Crystal  Space group  System  Method  Remark  Calculated band-gap energy [eV]  experiment
orthorhombic Zr₃Co₄Ge₄  Immm  -  vdW-DF3-opt1  -  0.00  -
trigonal SnHgS₂  P-3m1  -  HSE06  -  0.38  -
NaBe2Zn2P3  C2/m  R-3m order with 67% unlike pairs  PBEsol  doubtful: the gap is so narrow that the bands may be crossed or inverted  0.05  -
UAsTe  P4/nmm  -  HISS  -  0.00  UAsTe (UGeTe type, I4/mmm): band gap = 0 eV (metallic, no gap)
Ta5VPt2  P-4m2  -  PBEsol  -  0.00  -
RbKNaAs  P63mc  on the lattice of RbKNaSb  LC-ωPBE  -  4.25  -
hexagonal WMo₂Ru₃  P-6m2  -  TASK  -  0.00  -
monoclinic InGa₆As₄Sb₃  Cm  -  PBEsol  -  0.00  -
rhombohedral CuTiNS  R-3m  at 8 GPa  LDA  -  0.00  -
monoclinic Fe₂Pt₃Pd₂  C2/m  -  HSE06  -  0.00  -
trigonal GeSi₃C₃Sn  P3m1  -  HSE06  -  0.00  -
tetragonal LiO₂F  P4₂/ncm  -  RS-DDH  -  4.47  -
orthorhombic Sr₂ZrPbO₆  Pmna  -  TPSS  -  1.42  -
Ga3Al5N7P  P3m1  +0.75% shear strain between [1-100] and [0001]  r2SCAN  -  0.00  -
orthorhombic MgAl₂Se₄  Ima2  Ima2 order  B1WC  -  2.48  -
cubic Ni₂AgPb  Fm-3m  -  WC  -  0.00  -